Simulation summary

Li2Ba3Fe4As6 (C2/m) was studied in r2SCAN meta-GGA, where its computed Eg^dir equals 0.56 eV.
Within r2SCAN meta-GGA, ZnThN2 (R-3m) is found to have a Debye sound velocity of 2.38 km/s, a longitudinal sound velocity along the fastest direction of 6.07 km/s, a minimum sound velocity over all directions of 1.28 km/s, an acoustic impedance Z (polycrystal) of 36.8 MRayl and a Cahill's glass limit of the phonon thermal conductivity at 300 K of 0.70 W m⁻¹ K⁻¹.